We ran PBE0-D3(BJ) on r2SCAN+rVV10 geometries on the reaction Sn-O + NH3 → Sn-NH2 + H-O of one molecule with one Sn-O bond in SnO2 glass (single 2.01 Å bond picked for low TS energy, attacked Sn 6-fold coordinated by O, leaving O 3-fold coordinated by Sn with its other bonds at 132° and 138° to this one) (remark: barely checked against measurements; a learned potential made the glass; other bonds change too; probably about 0.2 eV too low, to judge by coupled cluster on molecules; the search is unsure in glasses with a metal; the attacked bond doesn't fully break) and found that its transition-state energy (relative to the free gas and the empty glass) is -0.25 eV. We ran r2SCAN+rVV10//rev-vdW-DF2 on SiH3Cl* scission to SiH2Cl* + H* over Ni-terminated δ-phase Ni2Si (100) (lattice axes b < a < c) carrying 5.7 preadsorbed CO per nm² (lateral cell area: 1.05 nm²) (remark: not checked against measurements; the layer rearranges into a higher form than its reference, and a lower one may exist; it may split as it lands) and found that its reaction energy (each species adsorbed separately) is -0.07 eV.